- ZrFeP [P4/nmm, No. 129]: r²SCAN permittivity at 633 nm (ε1) -2.2, permittivity at 633 nm (ε2) 20
- Nb2GaB [P6_3/mmc, No. 194]: r²SCAN permittivity at 633 nm (ε1) 7.3, permittivity at 633 nm (ε2) 17
- Ag5F6 [C2/m, No. 12]: r²SCAN permittivity at 633 nm (ε1) 2.0, permittivity at 633 nm (ε2) 0.41
- Ni10GaB3 [Fm-3m, No. 225]: r²SCAN permittivity at 633 nm (ε1) -3.9, permittivity at 633 nm (ε2) 21
- BaTiRuP2 [I-4m2, No. 119]: r²SCAN permittivity at 633 nm (ε1) 2.2, permittivity at 633 nm (ε2) 15
- ScPtGe [P6_3mc, No. 186]: r²SCAN permittivity at 633 nm (ε1) 14, permittivity at 633 nm (ε2) 12
- Tm5Si2Sb2 [Cmce, No. 64]: r²SCAN permittivity at 633 nm (ε1) 7.3, permittivity at 633 nm (ε2) 17
- Ba2Ni2Ir [R-3m, No. 166]: r²SCAN+rVV10 permittivity at 633 nm (ε1) 0.26, permittivity at 633 nm (ε2) 11
- La6MgCo2 [C2/m, No. 12]: r²SCAN permittivity at 633 nm (ε1) -3.6, permittivity at 633 nm (ε2) 24
- BaAg6In12 [R-3m, No. 166]: r²SCAN permittivity at 633 nm (ε1) -27, permittivity at 633 nm (ε2) 16
- GeP4 [P2_1/c, No. 14]: r²SCAN permittivity at 633 nm (ε1) 14, permittivity at 633 nm (ε2) 22
- Y3AgAu2 [P4/mmm]: r²SCAN permittivity at 633 nm (ε1) -3.9, permittivity at 633 nm (ε2) 5.6
- CaCu4Al [Cmmm, No. 65]: r²SCAN permittivity at 633 nm (ε1) -13, permittivity at 633 nm (ε2) 6.7
- La2Pd4Ge3As [P4mm]: r²SCAN permittivity at 633 nm (ε1) 0.96, permittivity at 633 nm (ε2) 11
- Cu4Ag3Au2 [C2/m, No. 12]: r²SCAN permittivity at 633 nm (ε1) -12, permittivity at 633 nm (ε2) 5.2
- MgRh4Sn6 [I-42m, No. 121]: r²SCAN permittivity at 633 nm (ε1) 11, permittivity at 633 nm (ε2) 16
- La4B3C4 [P2/m, No. 10]: r²SCAN permittivity at 633 nm (ε1) 3.0, permittivity at 633 nm (ε2) 7.4
- LiLa2Rh4P3 [P-4m2, No. 115]: r²SCAN permittivity at 633 nm (ε1) 4.3, permittivity at 633 nm (ε2) 14
- Sr2Pt7Al12 [P-6, No. 174]: r²SCAN permittivity at 633 nm (ε1) -2.4, permittivity at 633 nm (ε2) 18
- Y5Rh4Sn [P4/mmm, No. 123]: r²SCAN permittivity at 633 nm (ε1) -3.4, permittivity at 633 nm (ε2) 12
- MgTaRu2 [P4/mmm, No. 123]: r²SCAN permittivity at 633 nm (ε1) 17, permittivity at 633 nm (ε2) 19
- SrNi5P2 [Immm, No. 71]: r²SCAN permittivity at 633 nm (ε1) -3.2, permittivity at 633 nm (ε2) 15
- EuAg2Zn3 [P6/mmm, No. 191]: r²SCAN permittivity at 633 nm (ε1) -11, permittivity at 633 nm (ε2) 11
- dinickel boride [Fddd, No. 70]: r²SCAN permittivity at 633 nm (ε1) -3.1, permittivity at 633 nm (ε2) 20